{"compound": "6-cation-layer rutile (P42/mnm) TiO₂(110) slab in vacuum", "system": "2×1 cell, bare, 2 Sm and 1 V_O per 38 Å² cell with Sm substituted for Ti, dopants in the middle layers", "method": "r2SCAN+rVV10", "remark": "not checked against measurements", "mean change on doping in the bond vectors of cation layer 1, counted from the surface, mean of both faces [Å]": 0.02, "mean change on doping in the bond vectors of cation layer 2, counted from the surface, mean of both faces [Å]": 0.09, "mean change on doping in the bond vectors of cation layer 3, counted from the surface, mean of both faces [Å]": 0.78}
{"compound": "a free-standing (-111) film of 6 cation layers cut from monoclinic (P21/c) Hf0.5Zr0.5O2", "system": "Hf and Zr in alternate planes, bare, doped with 2 Gd for Hf and 1 O vacancy per 44 Å² cell, dopants in the second cation layer", "method": "r2SCAN+rVV10", "remark": "not checked against measurements; includes a move of the O vacancy to the surface", "average change in bond vectors upon doping, cation layer 1 counted from the surface near the dopants [Å]": 0.80, "average change in bond vectors upon doping, cation layer 2 counted from the surface near the dopants [Å]": 0.51, "average change in bond vectors upon doping, cation layer 3 counted from the surface near the dopants [Å]": 0.25, "average change in bond vectors upon doping, cation layer 4 counted from the surface near the dopants [Å]": 0.12, "average change in bond vectors upon doping, cation layer 5 counted from the surface near the dopants [Å]": 0.06, "average change in bond vectors upon doping, cation layer 6 counted from the surface near the dopants [Å]": 0.05}
{"compound": "freestanding (001)-oriented monoclinic Hf₀.₅Zr₀.₅O₂ (P21/c) thin film with a thickness of 6 cation layers", "system": "Hf–Zr plane-alternated film, 2×1 periodicity, bare, 2 Sc_Hf and 1 V_O per cell of area 53 Å², dopants in the surface cation layer on the lower-vacuum-level side of the undoped film", "method": "r2SCAN+rVV10", "remark": "not checked against measurements", "dopant-induced mean bond-vector change of cation layer 1 (layers counted from the face with the higher vacuum level prior to doping) [Å]": 0.01, "dopant-induced mean bond-vector change of cation layer 2 (layers counted from the face with the higher vacuum level prior to doping) [Å]": 0.01, "dopant-induced mean bond-vector change of cation layer 3 (layers counted from the face with the higher vacuum level prior to doping) [Å]": 0.02, "dopant-induced mean bond-vector change of cation layer 4 (layers counted from the face with the higher vacuum level prior to doping) [Å]": 0.04, "dopant-induced mean bond-vector change of cation layer 5 (layers counted from the face with the higher vacuum level prior to doping) [Å]": 0.12, "dopant-induced mean bond-vector change of cation layer 6 (layers counted from the face with the higher vacuum level prior to doping) [Å]": 0.59}
{"compound": "freestanding (001)-oriented monoclinic ZrO₂ (P21/c) thin film with a thickness of 6 cation layers", "system": "(2×1) surface supercell, unpassivated, 2 Al_Zr + 1 V_O per 54 Å², dopants in the top cation layer", "method": "r2SCAN+rVV10", "remark": "not checked against measurements", "average change in bond vectors upon doping, cation layer 1 counted from the surface near the dopants [Å]": 0.49, "average change in bond vectors upon doping, cation layer 2 counted from the surface near the dopants [Å]": 0.22, "average change in bond vectors upon doping, cation layer 3 counted from the surface near the dopants [Å]": 0.06, "average change in bond vectors upon doping, cation layer 4 counted from the surface near the dopants [Å]": 0.02, "average change in bond vectors upon doping, cation layer 5 counted from the surface near the dopants [Å]": 0.01, "average change in bond vectors upon doping, cation layer 6 counted from the surface near the dopants [Å]": 0.01}
{"compound": "polar o-phase (Pca21) ZrO₂ (001) film with 6 layers of metal ions and vacuum on both sides", "system": "polar axis: c, cell: 1x2 (53 Å²), adsorbates per cell: 2 each of OH⁻ (positive face) and H⁺ (negative face), dopants per cell: 2 In on Zr sites (middle layers), O vacancies per cell: 1", "method": "r2SCAN+rVV10", "remark": "not checked against measurements", "dopant-induced mean bond-vector change of cation layer 1 (layers counted from the polarization's positive face) [Å]": 0.02, "dopant-induced mean bond-vector change of cation layer 2 (layers counted from the polarization's positive face) [Å]": 0.04, "dopant-induced mean bond-vector change of cation layer 3 (layers counted from the polarization's positive face) [Å]": 0.16, "dopant-induced mean bond-vector change of cation layer 4 (layers counted from the polarization's positive face) [Å]": 0.32, "dopant-induced mean bond-vector change of cation layer 5 (layers counted from the polarization's positive face) [Å]": 0.52, "dopant-induced mean bond-vector change of cation layer 6 (layers counted from the polarization's positive face) [Å]": 0.49}
{"compound": "t-ZrO₂ (101) slab in vacuum (P42/nmc, 6 cation layers)", "system": "indexed on a 3.6 × 3.6 × 5.2 Å cell, clean surfaces, 1 La substituting for Zr and 1 interstitial H per 45 Å² cell, dopants in the surface cation layer", "method": "r2SCAN+rVV10", "remark": "not checked against measurements", "average change in bond vectors upon doping, cation layer 1 counted from the surface near the dopants [Å]": 0.35, "average change in bond vectors upon doping, cation layer 2 counted from the surface near the dopants [Å]": 0.12, "average change in bond vectors upon doping, cation layer 3 counted from the surface near the dopants [Å]": 0.04, "average change in bond vectors upon doping, cation layer 4 counted from the surface near the dopants [Å]": 0.02, "average change in bond vectors upon doping, cation layer 5 counted from the surface near the dopants [Å]": 0.02, "average change in bond vectors upon doping, cation layer 6 counted from the surface near the dopants [Å]": 0.05}